Simulation summary

We ran PBEsol+DMFT on RuO2 (space group C2/m) (-0.5% biaxial strain in the (001) plane) and found that its largest persistent d-electron local moment in the paramagnet is 0.662 μ_B, its largest instantaneous d-electron local moment is 1.730 μ_B and its effective mass enhancement is 1.609.